Calculated properties

According to r²SCAN, AlIr2Nb (#225) has a cohesive energy Ec of 6.67 eV per atom. According to r²SCAN, IrOs9 (#160) has a cohesive energy Ec of 8.00 eV per atom and a density of states at the Fermi energy of 0.57 per eV per atom. According to r2SCAN+rVV10, As2CdMg2 (#6) has a cohesive energy Ec of 2.74 eV per atom. According to r²SCAN, CaNiSn (#129) has a cohesive energy Ec of 3.61 eV per atom and a density of states at the Fermi energy of 0.553 per eV per atom. According to r2SCAN+rVV10, Cl9K3W2 (#176) has a cohesive energy Ec of 3.85 eV per atom. At the GGA-PBE level, Nb2STa6Zr (#129) (without spin polarization) shows a cohesive energy Ec of 7.48 eV per atom and a density of states at the Fermi energy of 1.16 per eV per atom. According to r²SCAN, Al2La2O9Sr3 (#139) has a cohesive energy Ec of 6.25 eV per atom. According to r²SCAN, Al3PtZr2 (#166) has a cohesive energy Ec of 5.53 eV per atom. At the GGA-PBE level, F4KMo (#71) shows a cohesive energy Ec of 4.50 eV per atom. According to r2SCAN+rVV10, Ta4MoCN4 (Amm2) has a cohesive energy Ec of 7.78 eV per atom and a density of states at the Fermi energy of 0.04 per eV per atom. At the r²SCAN level, MnHg7O2 (C2/m) shows a cohesive energy Ec of 1.77 eV per atom and a density of states at the Fermi energy of 0.316 per eV per atom. According to r²SCAN, SrV2As2 (I4/mmm) has a cohesive energy Ec of 4.19 eV per atom.